DFT results

We ran r²SCAN+rVV10 on the (0001) facet of ScBrCl [P6<sub>3</sub>mc] and found that its surface energy γ is 0.12 J/m^2.
When the (100) facet of SrFeO<sub>4</sub>B [Pnma] is calculated with r²SCAN+U, the surface energy γ is 0.69 J/m^2.
When the (010) facet of Be<sub>4</sub>CaCN<sub>2</sub> [Amm2] is calculated with r2SCAN, the surface energy γ is 1.73 J/m^2.
We ran r2SCAN on the (102) facet of Al<sub>2</sub>GaMnAs<sub>4</sub> [I-42m] and found that its surface energy γ is 0.75 J/m^2.
We ran r2SCAN on the (40-1) surface of NiCr2S4 [C2/m] and found that its surface energy γ is 0.78 J/m^2.
When the (103) facet of In<sub>2</sub>TeS<sub>2</sub> [I4<sub>1</sub>md] is calculated with r²SCAN+rVV10, the surface energy γ is 0.61 J/m^2.
When the (10-13) facet of AlTiSi<sub>2</sub>C<sub>3</sub>N [P3m1] is calculated with r2SCAN (remark: may be polar), the surface energy γ is 2.77 J/m^2.
When the (100) facet of AlCo<sub>4</sub>MoTi<sub>2</sub> [P4/mmm] is calculated with r2SCAN, the surface energy γ is 2.50 J/m^2.